With r²SCAN, we obtain for HfZr$_{2}$N$_{3}$ in C2/m (-3% uniaxial deformation along [001]) a longest distance from Zr to its first shell of neighbours of 2.335 Å and a mean transverse strain of 0.842 %.
With GGA-PBEsol, we obtain for HfZr$_{2}$O$_{6}$ in Immm (at p = 1.5 GPa) a longest distance from Zr to its first shell of neighbours of 2.192 Å and a change in volume of -0.561 %.